Computed values

Calculations on V<sub>Ti</sub> in rutile titanium dioxide (P4<sub>2</sub>/mnm, No. 136) (charge -3, spin 1/2, about C1 symmetry, nucleus: Ti with 6 O at 1.75 to 2.14 Å, 1.98 Å from the atom with the most spin) with HSE06 (remark: this charge is never the stable one; the sign means little, as η is near 1) yield a quadrupole coupling eQVzz/h of ⁴⁷Ti of 20.3 MHz and a field-gradient asymmetry η of 0.93.